1. orthorhombic niobium boride (Nb₃B₄) (space group #71): DFT-PBEsol (remark: not checked against measurements) ballistic conductance per unit area across the (001) plane 0.636 ×10¹⁵ S/m², ballistic conductance per unit area across the (100) plane 0.829 ×10¹⁵ S/m², ballistic conductance per unit area across the (010) plane 0.739 ×10¹⁵ S/m², ballistic conductance per unit area across the (110) plane 0.743 ×10¹⁵ S/m², ballistic conductance per unit area across the (101) plane 0.821 ×10¹⁵ S/m², ballistic conductance per unit area across the (011) plane 0.735 ×10¹⁵ S/m²
2. amorphous indium zinc oxide with an atomic In:Zn ratio of 5:1, O atom (bonded to 4 In; 3.43 Å from the defect) at interstitial H (charge -1; as a hydroxyl; nearest metals Zn at 2.2 Å, In at 2.3 Å, In at 2.6 Å, In at 2.8 Å and In at 3.4 Å): HSE06 on r2SCAN geometries (remark: such values missed their lab check; a learned potential made the glass; it may ionize in a larger cell; metals trap two of the electrons, and in HSE06 such forms are almost never as stable as charge +1; the sign means little, as η is near 1) nuclear quadrupole coupling constant C_Q of ¹⁷O -1.63 MHz
3. the reaction Cu(dmap)2* → Cu(dmap)* + dmap* on Al-terminated θ-CuAl2(001) precovered with 2.7 C2H5 per nm², 1.83 nm² cell, dmap: 1-dimethylamino-2-propoxide: r2SCAN+rVV10//rev-vdW-DF2 (remark: the same calculation in rev-vdW-DF2 missed its lab check on clean surfaces' barriers; the saddle has no imaginary mode on a rigid slab; the surface itself rearranges) Ea,app (from the gas-phase reactant) -5.08 eV
4. Mo (space group Im-3m), ordered alloy with Zr on 1 of 16 Mo sites, neutral Mo15Zr cell of symmetry Pm-3m, in tension along [100], other stresses relaxed: DFT (r2SCAN) lateral strain ε_lat parallel to [010] at 12.5% axial extension -3.2 %, lateral strain ε_lat parallel to [010] at 15% axial extension -4.1 %, lateral strain ε_lat parallel to [010] at 17.5% axial extension -5.0 %
5. amorphous indium gallium oxide with an atomic In:Ga ratio of 2:1, O atom (bonded to 1 In and 2 Ga at 1.86 to 2.26 Å), sample 7, generated by quenching, no defect introduced: DFT (r2SCAN) (remark: such values missed their lab check; a learned potential made the glass) nuclear quadrupole coupling constant C_Q of ¹⁷O -3.81 MHz, asymmetry parameter of the nuclear quadrupole interaction 0.42
6. amorphous In-Ga-Zn oxide (In:Ga:Zn = 4:1:1), O atom (of a hydroxyl; neighbours In at 2.14 Å (which has 5 O), In at 2.30 Å (5 O), In at 2.34 Å (5 O); H at 0.991 Å; 0.99 Å from the defect) at an O vacancy holding two H (charge +2; as one H on metal and a hydroxyl; the missing O was bonded to 4 In; nearest metals In at 2.1 Å, In at 2.3 Å, In at 2.5 Å, In at 2.6 Å and Ga at 3.3 Å): LAK ΔSCF on r2SCAN geometries (remark: a learned potential made the glass; without the cell's charged background, about 0.2 eV higher per unit of positive charge) ΔEB(O 1s) with respect to the pristine-film O average 1.89 eV
7. O monovacancy close to the am-SiO₂/beta-Ga₂O₃(010) heterointerface, site 5.3 Å inside β-Ga₂O₃, measured from interface 1, coordinated by 3 Ga: hybrid DFT (HSE06) (remark: one site in one model; this method missed its lab check; includes rebonding) configuration-coordinate difference ΔQ between the +2 and 0 charge states 15.8 amu^½ Å
8. breaking of the Si-O bond in a cluster model of SiO₂, Si(OSiH₃)(OH)₂-OSiH₃, on reaction with H₃PO₄ in the aqueous phase, microsolvated with 1 extra H2O, 1 mol·L⁻¹ etchant, associative (via adduct): r2SCAN-D4/SMD//B3LYP-D4 (remark: this method missed its lab check; the change with temperature is unreliable) log10 of the Eyring rate constant per bond (s⁻¹) at 80 °C and 1 M etchant 0.5, log10 of the Eyring rate constant per bond (s⁻¹) at 160 °C and 1 M etchant 0.7